DFT results

At the r2SCAN level, one N atom replacing one O atom in a-InGaZnO4 (charge +1, as N bonded to an O, with O bonded to Ga at 1.87 Å, and N bonded to Ga at 1.89 Å, Ga at 1.92 Å, Zn at 2.06 Å) (remark: a learned potential made the glass) shows a O-N bond length of 1.542 Å, a highest harmonic wavenumber of the defect's atoms, with the host held of 776 cm-1, a Bader charge of that O of -0.86 e and a Bader charge of that N of -0.93 e.